DFT results

Calculations on Mg on Ga's site with added H near the interface of Si3N4 on the polar faces of GaN (0.9 Å into the GaN from interface 1, the Ga face, (0001), of GaN against Si3N4) with HISS (remark: one site in one model; shallow levels aren't counted; its depth differs with its charge) yield a stable charge from the valence band maximum to the conduction band minimum of GaN of 0.00 e.